amorphous Al2O3 with 7.2 OH per nm², surface Al atom (bonded to 5 O, and to S of the adsorbate; 2.0 Å below the adsorbate-free surface's top heavy atom) beside intact adsorbed MeSH, coverage 0.90 per nm² by r2SCAN on r2SCAN+rVV10 geometries (remark: one small patch, and a learned potential made the glass; the surface is metastable, as it has a lower form) => ground-state QTAIM charge of Al 2.50 e, QTAIM charge of Al in the presence of the core hole, including the hole's charge 2.86 e
w-aluminum nitride, substitutional oxygen impurity at the nitrogen site, charge -1, atom: Al with 1 O at 1.74 Å and 3 N at 1.87 to 1.89 Å, 1.7 Å from the defect by r2SCAN meta-GGA => Al Bader charge q (ground state) 2.41 e, Δq_Bader(Al) relative to the pristine bulk 0.01 e